## InI (space group Cmcm), sheet, 3 layers
LDA results
calculated bandgap energy: 1.43 eV